Crystal, Symmetry, System, Method, Ionisation energy [eV]
cadmium mercury zinc telluride (CdHgZnTe₃), Imm2, "(010) surface, 4.6 Å thin film", HSE06@PBE, 5.68
ordered Sn₀.₇₅Ge₀.₂₅S₂, P2/m, "nanosheet, 1-layer", rev-vdW-DF2, 6.78
γ-TeO₂ (001), P2₁2₁2₁, 8.8 Å thin film, HSE06@PBE, 7.89
AlBN2, P3m1, "(11-20) surface, 4.3 Å film", PBE, 4.94
platinum telluride (PtTe₂), -, "P_Te defect in a sheet, with 4.17% phosphorus", r2SCAN, 4.87
KAg₂AsO₄ (100), I4̄2m, 11.8 Å thin film, r2SCAN+D4, 5.47
copper indium telluride (CuInTe₂), I4̄2d, "(110) surface, 8.7 Å thin film", LDA, 4.85
gallium telluride (GaTe), -, nanosheet, HSE06+D3(BJ), 5.47